First-principles data

r2SCAN predicts that Zr on the Hf site adjacent to Sr on the Hf site in o-HfO2 (Pca21, #29) (remark: the host may rearrange around Sr_Hf–Zr_Hf(+1); the host may rearrange around Sr_Hf(+1)) has a binding energy (positive if they attract) (Sr_Hf(+1) + Zr_Hf(0) → Sr_Hf–Zr_Hf(+1)) of 0.01 eV.

PBE0 predicts that Y on the Zr site adjacent to Mg on the Hf site in monoclinic ZrHfO4 (Pc, #7) (chemically ordered alloy) has a binding energy (positive if they attract) (Mg_Hf(-2) + Y_Zr(-1) → Mg_Hf–Y_Zr(-3)) of -0.24 eV.

HSE06 gives N on O's site next to Sn on Si's site in α-quartz SiO2 (P3221) a binding energy (positive if they attract) (N_O(0) + Sn_Si(0) → N_O–Sn_Si(0)) of 0.31 eV.

HSE06 gives Li on the Ga site adjacent to Li on the Ga site in beta-Ga2O3 a binding energy (positive if they attract) (Fermi level at mid-gap) of -0.44 eV and a binding energy (positive if they attract) (between neutral defects) of 1.99 eV.

r2SCAN predicts that Y on the Al site adjacent to C on the Al site in sapphire (Al2O3) (remark: the host may rearrange around C_Al–Y_Al(+3)) has a binding energy (positive if they attract) (C_Al(+2) + Y_Al(+1) → C_Al–Y_Al(+3)) of 0.31 eV.

PBE0 gives a F interstitial defect adjacent to La on the Zr site in monoclinic ZrO2 (remark: F_i can rearrange into a lower defect) a binding energy (positive if they attract) (La_Zr(-1) + F_i(-1) → La_Zr–F_i(-2)) of 0.50 eV.